DFT results

Calculations on a barium dopant on a cesium site (Ba_Cs) in CsTe (space group Pbam) (12.5% Ba doping) with r2SCAN meta-GGA yield a calculated widest gap near the Fermi level of 0.539 eV and a calculated gap between filled and empty levels of 0.000 eV. Calculations on CuZn3InS5 (space group P1) with r2SCAN+D4 yield a calculated widest gap near the Fermi level of 1.361 eV and a calculated gap between filled and empty levels of 1.361 eV. With DD-r2SCANH+SOC, we obtain for neutral argon at an interstitial site (Ar_i) in Ca3TaN3 (space group Cmcm) (28-atom host supercell) a calculated widest gap near the Fermi level of 1.385 eV and a calculated gap between filled and empty levels of 1.385 eV. Calculations on C substituting for N (next to 3 Al and 1 Sc) in ScGaAlN3 (space group P63mc) (1 in 18) with GAM yield a calculated widest gap near the Fermi level of 1.804 eV and a calculated gap between filled and empty levels of 0.853 eV. With r2SCAN+D3(BJ)-ATM, we obtain for neutral lithium at an interstitial site (Li_i) in Ge2VF8 (space group C2/m) (33-atom host supercell) a calculated widest gap near the Fermi level of 0.756 eV and a calculated gap between filled and empty levels of 0.108 eV. With AM05, we obtain for Ge2Si3 (space group I-4m2) a calculated widest gap near the Fermi level of 0.399 eV and a calculated gap between filled and empty levels of 0.399 eV. Calculations on a neutral vanadium monovacancy (v_V) in Mg3VO4 (space group Pm-3m) (32-atom host supercell) with DFT (PBEsol) (remark: doubtful: the moment doesn't fit the electron count, so bands are partly filled on this k-mesh) yield a calculated widest gap near the Fermi level of 2.429 eV and a calculated gap between filled and empty levels of 0.000 eV. Calculations on LaAsP (space group P21/c) with HSE06 hybrid DFT yield a calculated widest gap near the Fermi level of 0.365 eV and a calculated gap between filled and empty levels of 0.365 eV.